Cu₅Ag₂Ni (Pmmm, no. 47), neutral interstitial carbon, calculated in a cell of 32 atoms by r²SCAN → greatest distance moved by any host atom 0.392 Å
SnMg₂SrSi (I4mm, no. 107), (100) face, 4.6 Å thick by r2SCAN+D3(BJ)-ATM+SOC → surface energy per unit area 0.9 J m-2
Al₂Pd₃Y (P6₃/mmc, no. 194), cobalt at the palladium position (4-fold site), 1 out of 24 by r²SCAN → DOS within ~0.4 eV of EF 0.389 states/eV per atom
NiScLaP₂ (P6₃mc, no. 186), (101̄0) face, 6.9 Å thick by r²SCAN → surface energy per unit area 1.6 J m-2